Computed values

- In3TaO4 (Imm2): vdW-DF-C09 (remark: doubtful: it relaxed to a cell whose proportions differ from the given one's by over 8%) directionally averaged hole effective mass (harmonic mean) 0.693 mₑ